DFT results

r2SCAN predicts that a scandium dopant on a tantalum site in B-ditantalum pentoxide [C2/c] has a shortest Sc–O separation, defect charge 0 of 1.96 Å, a distance of the Sc atom from the lattice site, charge 0 of 0.23 Å, a shortest Sc–O separation, defect charge -1 of 2.01 Å and a distance of the Sc atom from the lattice site, charge -1 of 0.15 Å. HISS gives interstitial Au in monoclinic HfO2 [P21/c] (net spin 0 μB at charge +1 and 1 μB at charge 0) (remark: one charge is never the lowest (negative U); such values missed their lab check) an E(q = +1, R_eq of q = 0) − E(q = +1, R_eq of q = +1) of 1.26 eV, a HR factor, q = +1, starting at the q = 0 geometry of 34, a ħω_eff, charge state q = +1, along the +1/0 configuration coordinate of 32 meV, an E(q = 0, R_eq of q = +1) − E(q = 0, R_eq of q = 0) of 1.29 eV, a HR factor, q = 0, starting at the q = +1 geometry of 36 and a ħω_eff, charge state q = 0, along the +1/0 configuration coordinate of 31 meV. PBE0-D3(BJ)//ωB97X-D3(BJ) predicts that the gas-phase dissociative ionization e⁻ + BBr3(OMe2) → BBr3 + Me2O⁺ + 2 e⁻ (remark: not checked against measurements) has a thermochemical threshold E_th(0 K) of 10.12 eV. r²SCAN+rVV10 predicts that wurtzite GaN doped with 33.3% Sb on the cation sites (unstressed single-domain crystal, disorder represented by a single Ga₃₂Sb₁₆N₄₈ quasirandom cell) (remark: functionals disagree widely) has a clamped-ion piezoelectric stress constant e33 of -0.86 C m⁻² and a relaxed-ion minus clamped-ion piezoelectric constant e33 of -0.70 C m⁻².